Simulation summary

Crystal, Symmetry, Functional, Remark, Formation energy with respect to the Fm-3m phases of curium monoxide and CdO [meV atom⁻¹]
CmCdO2, P4/mmm, HSEsol, doubtful: the cell and its end members may not have kept one structure, -18.32